Formula & System & Method & Remark & Isotropic ²⁹Si hyperfine coupling a [MHz] & Axial ²⁹Si hyperfine coupling b (A∥ = a + 2b) [MHz] \\
\hline
Si (silicon) & Cd interstitial, charge +1, spin 1/2, about Td symmetry, nucleus: Si with 4 Si at 2.34 to 2.47 Å and 1 Cd at 2.54 Å, 2.54 Å from the atom with the most spin, mean of 4 alike & HSE06 hybrid DFT & this charge is never the stable one; probably depends on the cell's size; the isotropic part lacks core polarization & -57.6 & 0.97 \\